Computed values

HSE06 run on half-Heusler TiNiGe [F-43m], +2.4% uniaxial strain along [111], other dimensions held finished: average nearest-neighbor distance = 2.436 Å, d_min(Ni–first shell) = 2.435 Å, maximum first-shell Ni–neighbour separation r_max = 2.480 Å
HSE06 run on Cu2ZnSnS4 [Pmn21], +2.4% biaxial strain in the (010) plane, other dimensions held finished: average nearest-neighbor distance = 2.377 Å, d_min(Cu–first shell) = 2.362 Å, maximum first-shell Cu–neighbour separation r_max = 2.383 Å
r2SCAN+rVV10 run on Ti2ZrMoSe8 [C2/m, no. 12], +3% biaxial (100) strain at constant perpendicular cell length finished: average nearest-neighbor distance = 2.591 Å, d_min(Se–first shell) = 2.564 Å, maximum first-shell Se–neighbour separation r_max = 2.687 Å
r2SCAN+D3(BJ) run on Pt5S3Se6Te [P3m1], +2.25% biaxial strain in the (0001) plane, other dimensions held finished: average nearest-neighbor distance = 2.512 Å, d_min(S–first shell) = 2.466 Å, maximum first-shell S–neighbour separation r_max = 2.489 Å
r²SCAN run on Ga2SeSTe [Cc, no. 9], shear strain of +4.5% between the [010] and [001] directions finished: average nearest-neighbor distance = 2.388 Å, d_min(Ga–first shell) = 2.292 Å, maximum first-shell Ga–neighbour separation r_max = 2.578 Å
r²SCAN run on Sr2SnTe3 [P-3m1, no. 164], in the unit cell of Ca2SnTe3 finished: average nearest-neighbor distance = 3.183 Å, mean Sr-site bond distance (CN = 6) = 3.229 Å
HSE06+D3 run on Sb4SSe3Te2 [R3m, no. 160], -3% biaxial (0001) strain at constant perpendicular cell length finished: average nearest-neighbor distance = 2.814 Å, d_min(Se–first shell) = 2.753 Å, maximum first-shell Se–neighbour separation r_max = 2.960 Å
PBEsol run on lithium orthoantimonate (Li3SbO4) [I4/mmm, no. 139], in the unit cell of Li3UO4 finished: average nearest-neighbor distance = 2.038 Å, mean Sb-site bond distance (CN = 6) = 2.112 Å
r²SCAN run on CaAg2Si2 [I4/mmm, no. 139], +2.4% biaxial (100) strain at constant perpendicular cell length finished: average nearest-neighbor distance = 2.629 Å, d_min(Ag–first shell) = 2.634 Å, maximum first-shell Ag–neighbour separation r_max = 2.660 Å
HSE06 run on antifluorite Mg2Ge [Fm-3m], +2% uniaxial strain along [001], other dimensions held finished: average nearest-neighbor distance = 2.779 Å, d_min(Mg–first shell) = 2.779 Å, maximum first-shell Mg–neighbour separation r_max = 2.779 Å
PBEsol run on Ba2PbMnO6 [P-3m1, no. 164], magnetic ordering: UUD finished: average nearest-neighbor distance = 2.100 Å
r2SCAN+D3(BJ) run on 1T-NbSe2 [P-3m1], +2.4% uniaxial strain along [11-20], other dimensions held finished: average nearest-neighbor distance = 2.599 Å, d_min(Nb–first shell) = 2.599 Å, maximum first-shell Nb–neighbour separation r_max = 2.611 Å
PBEsol run on CrAlF6 [P4/mmm, no. 123], magnetic ordering: UUD finished: average nearest-neighbor distance = 1.823 Å
r²SCAN run on ZrRuSi [P-62m, no. 189], shear strain of +3.6% between the [1-100] and [0001] directions finished: average nearest-neighbor distance = 2.559 Å, d_min(Zr–first shell) = 2.686 Å, maximum first-shell Zr–neighbour separation r_max = 3.101 Å
r²SCAN run on CaRhO6Br [P312], on the lattice of SrRhO6Br finished: average nearest-neighbor distance = 1.970 Å, mean Ca-site bond distance (CN = 6) = 2.474 Å
HSE06+D3 run on carbon ditelluride (CTe2) [Pbcn, no. 60] (remark: doubtful: two programs disagree under rev-vdW-DF2) finished: average nearest-neighbor distance = 1.895 Å, average first-shell bond length around the Te site = 1.895 Å